- surface reaction CHCHCHCCH_ads → CHCCH_ads + C₂H₂_ads at the Co/Si-terminated (110) surface of CoSi₂: rev-vdW-DF2 length of the breaking C-C bond at the TS 2.19 angstrom, ν‡ (magnitude of the imaginary frequency, fixed slab) 402 cm⁻¹, q_Bader(ads) at the TS -3.40 e, change in forward activation energy on including zero-point energy -0.11 eV